Simulation summary

When SrMgPtGe2 (space group I-4m2) is calculated with BEEF-vdW, the ΔHf is -0.61 eV atom⁻¹.
We ran PBEsol on rhombohedral SrNiCuSi (space group R3m, #160) and found that its frequency of the lowest Γ-point optical mode (negative values denote imaginary frequencies) is 80.25 cm-1, its phonon-limited basal-plane resistivity at 300 K is 8.724 μΩ cm, its c-axis ρe-ph at 300 K is 92.19 μΩ cm, its electron-phonon coupling strength λ is 0.291 and its mean free path le of conduction electrons at 300 K is 10.44 nm.
When rhombohedral KRhTe2 (space group R-3m, #166) is calculated with BEEF-vdW, the average volume per atom is 29.4 Å^3/atom.
When monoclinic Sc2CuAgSe4 (space group Cm, #8) is calculated with vdW-DF, the ΔE_mix vs. C2/m ScCuSe2 and C2/m ScAgSe2 is 14.06 meV per atom.